Calculated properties

DFT (r2SCAN) run on Au2In3Sr (space group C2/m) finished: states at the Fermi level = 0.36 per eV per atom
DFT (r2SCAN) run on FeGeRuV (space group F-43m) finished: states at the Fermi level = 0.37 per eV per atom